With RPA@r2SCAN, we obtain for PdRu (P-3m1) a ΔE_f of 0.03 eV per atom.
With HSE06, we obtain for Ir4Nb3TaLa2 (C222) a ΔE_f of -0.69 eV per atom.
With rMS-RPBEl, we obtain for Ni2PdCo (R3m) (remark: doubtful: it includes the strain energy of another functional's geometry) a ΔE_f of 0.05 eV per atom.
With LDA, we obtain for Sn2Pb2TeS2Se (Cm) (remark: doubtful: it includes the strain energy of another functional's geometry) a ΔE_f of -0.44 eV per atom.
With PET-OMat-S (machine-learned potential), we obtain for Co2IrNb (P4/mmm) a ΔE_f of -0.31 eV per atom.
With PBEsol, we obtain for InSc2Zn (Cmcm) a ΔE_f of -0.43 eV per atom.
With PET-MAD-S 1.6 (machine-learned potential), we obtain for GaCu2TiLa (I-4m2) a ΔE_f of -0.28 eV per atom.
Calculations on Po3TeSe8 (C2) with r2SCAN+D3(BJ) yield a ΔE_f of -0.05 eV per atom.